PBEsol predicts that Y3Al2 in P4/mbm has a crystallographic density Dx of 4.17 g/cc and a density of states at the Fermi level of 1.20 per eV per atom. In the lab, Y3Al2 (phase not stated) shows a density of 4.101 g/cm³ (X-ray density). r²SCAN predicts that Ba2ZnAs2 in No. 72 has a crystallographic density Dx of 5.29 g/cc, a formation energy with respect to competing phases of -64 meV per atom and a cohesive energy (E_coh) of 3.42 eV/atom. r²SCAN gives Ca2RhAg in No. 225 a crystallographic density Dx of 5.51 g/cc, a cohesive energy (E_coh) of 3.42 eV/atom and a density of states at the Fermi level of 0.307 per eV per atom. r²SCAN gives TlTe in No. 225 a crystallographic density Dx of 8.46 g/cc, a formation energy with respect to competing phases of 63 meV per atom, a cohesive energy (E_coh) of 2.40 eV/atom and a density of states at the Fermi level of 0.53 per eV per atom. Experimentally, TlTe (tetragonal, I4/mcm) has a density of 8.42 g/cm³. r²SCAN gives Sr3SiO5 in No. 130 a crystallographic density Dx of 4.72 g/cc, a formation energy with respect to competing phases of 6 meV per atom and a cohesive energy (E_coh) of 5.91 eV/atom. PBEsol gives PtTl2 in No. 140 a crystallographic density Dx of 15.33 g/cc and a density of states at the Fermi level of 0.38 per eV per atom. r²SCAN+rVV10 predicts that Na4ZnPCl3 in No. 164 has a crystallographic density Dx of 2.58 g/cc, a formation energy with respect to competing phases of 3 meV per atom and a cohesive energy (E_coh) of 3.13 eV/atom. r²SCAN gives SnTe in R-3m a crystallographic density Dx of 5.73 g/cc, a formation energy with respect to competing phases of 7 meV per atom and a cohesive energy (E_coh) of 3.02 eV/atom. When SnTe (Fm-3m) is measured, the cohesive energy is 568 kJ/mol (heats of formation). When SnTe (β, cubic, Fm-3m) is measured, the density is 6.445 g/cm³. r²SCAN gives K2Pb2Si2O7 in P-3m1 a crystallographic density Dx of 5.19 g/cc, a formation energy with respect to competing phases of -52 meV per atom and a cohesive energy (E_coh) of 5.14 eV/atom. r²SCAN+rVV10 predicts that Si5H4 in Imma has a crystallographic density Dx of 1.72 g/cc, a formation energy with respect to competing phases of 39 meV per atom and a cohesive energy (E_coh) of 3.68 eV/atom. r²SCAN+rVV10 predicts that ScNiC in No. 131 has a crystallographic density Dx of 4.97 g/cc, a formation energy with respect to competing phases of 47 meV per atom, a cohesive energy (E_coh) of 6.08 eV/atom and a density of states at the Fermi level of 0.40 per eV per atom. r²SCAN gives Pt4CuGaGe in No. 123 a crystallographic density Dx of 15.52 g/cc, a formation energy with respect to competing phases of -1 meV per atom, a cohesive energy (E_coh) of 5.24 eV/atom and a density of states at the Fermi level of 0.24 per eV per atom. r²SCAN+rVV10 predicts that TlSbSe2 in No. 1 has a crystallographic density Dx of 6.69 g/cc, a formation energy with respect to competing phases of 37 meV per atom and a cohesive energy (E_coh) of 2.99 eV/atom. r²SCAN+rVV10 predicts that In3AlSe6 in No. 6 has a crystallographic density Dx of 5.31 g/cc, a formation energy with respect to competing phases of 13 meV per atom and a cohesive energy (E_coh) of 3.54 eV/atom. r²SCAN gives PtGaSe in P21/c a crystallographic density Dx of 10.13 g/cc and a cohesive energy (E_coh) of 4.32 eV/atom. r²SCAN+rVV10 gives Na5Ba2O in I-4m2 a crystallographic density Dx of 2.18 g/cc and a cohesive energy (E_coh) of 2.29 eV/atom. r²SCAN+rVV10 gives SrInSn2 in No. 140 a crystallographic density Dx of 6.36 g/cc, a formation energy with respect to competing phases of 48 meV per atom, a cohesive energy (E_coh) of 3.32 eV/atom and a density of states at the Fermi level of 0.39 per eV per atom. r²SCAN+rVV10 gives β-CsBiS2 in No. 14 a crystallographic density Dx of 4.88 g/cc and a cohesive energy (E_coh) of 3.25 eV/atom. r²SCAN predicts that SiH in No. 62 has a crystallographic density Dx of 1.58 g/cc, a formation energy with respect to competing phases of 45 meV per atom and a cohesive energy (E_coh) of 3.46 eV/atom. r²SCAN gives Th2PON in No. 38 a crystallographic density Dx of 8.61 g/cc, a formation energy with respect to competing phases of 66 meV per atom and a cohesive energy (E_coh) of 7.09 eV/atom. optB86b-vdW predicts that InC2N3 in No. 6 has a crystallographic density Dx of 3.02 g/cc and a formation energy with respect to competing phases of 331 meV per atom. r²SCAN gives TbCoNiSi6 in No. 63 a crystallographic density Dx of 5.41 g/cc and a density of states at the Fermi level of 0.21 per eV per atom. r²SCAN predicts that HgTe2O5 in P21 has a crystallographic density Dx of 6.76 g/cc, a formation energy with respect to competing phases of 76 meV per atom and a cohesive energy (E_coh) of 3.24 eV/atom. r²SCAN gives LaPt2B2C in No. 139 a crystallographic density Dx of 11.53 g/cc, a formation energy with respect to competing phases of 20 meV per atom, a cohesive energy (E_coh) of 6.60 eV/atom and a density of states at the Fermi level of 0.34 per eV per atom.